Computed values

At the HSE06 on r2SCAN geometries level, an O atom (bonded to 4 In; 3.25 Å from the defect) at an O vacancy holding two H (charge +2; as one H on metal and a hydroxyl; the missing O was bonded to 2 In and 2 Zn; nearest metals Zn at 1.7 Å, Zn at 1.9 Å, In at 2.9 Å, In at 3.4 Å and Ga at 3.5 Å) in a-InGaZnO4 model prepared by cooling at 270 K/ps (remark: such values missed their lab check; a learned potential made the glass; includes a lasting rearrangement of the glass) shows a ¹⁷O NMR quadrupolar coupling parameter C_Q of -3.93 MHz.